Within rSCAN, Au4InP (F-43m) (remark: doubtful: it includes the strain energy of another functional's geometry) is found to have a ΔHf of 0.3 eV atom⁻¹. Rh2Au2CSe (P4mm) was studied in vdW-DF-cx (remark: doubtful: it includes the strain energy of another functional's geometry), where its ΔHf equals 0.7 eV atom⁻¹. Within r2SCAN, L12 MgAg3 is found to have a ΔHf of -0.1 eV atom⁻¹. Nb3Mo4 (C2/m) was studied in r2SCAN, where its ΔHf equals -0.1 eV atom⁻¹. Within PET-MAD-S 1.6 (machine-learned potential), NbTiGa6 (C2/m) is found to have a ΔHf of -0.4 eV atom⁻¹. GePb4C5 (R3m) was studied in rev-vdW-DF2, where its ΔHf equals 1.3 eV atom⁻¹. Within PET-OMat-S (machine-learned potential), Mo3Co2Ni (Cmmm) is found to have a ΔHf of 0.0 eV atom⁻¹. CuZnO2 (P21/m) was studied in rVV10, where its ΔHf equals -1.0 eV atom⁻¹. Within PBE+U, Eu3Pd4As4 (Pmmm) is found to have a ΔHf of -0.9 eV atom⁻¹. DyMnZn3 (Cmcm) was studied in PBE, where its ΔHf equals -0.1 eV atom⁻¹. Within PBE, GeHfSiO6 (P1) (remark: doubtful: it includes the strain energy of another functional's geometry) is found to have a ΔHf of -2.5 eV atom⁻¹. Within r2SCAN, TaNbC2 (Ama2) (remark: doubtful: it includes the strain energy of another functional's geometry) is found to have a ΔHf of -0.3 eV atom⁻¹.